First-principles data

YAuSnS₃ (space group Cmcm) (+1.5% equibiaxial strain in (001)) was studied in DFT-r2SCAN, where its a equals 4.109 Å, its lattice parameter b equals 14.36 Å, its c lattice constant equals 10.15 Å, its density equals 5.555 g cm⁻³, its mean nearest-neighbor separation equals 2.520 Å and its min. Au–1NN distance equals 2.324 Å.